First-principles data

Task: estimate the r2SCAN with HSE06's shift result for melt-quenched amorphous Ge₁₃As₂₇Te₈Se₅₂ (remark: a learned potential made the glass).
Answer: refractive index at a wavelength of 1550 nm 2.810

Task: estimate the r2SCAN+rVV10 result for melt-quenched amorphous Hf₀.₇La₀.₂₃Si₀.₀₇O₀.₈₈₄N₀.₆₆₇ (remark: a learned potential made the glass).
Answer: density 8.537 g/cm³, modulus of elasticity in tension 135 GPa, average coordination number of the cations 5.87, bond length averaged over all bonds 2.222 angstrom and formation energy -2.79 eV atom⁻¹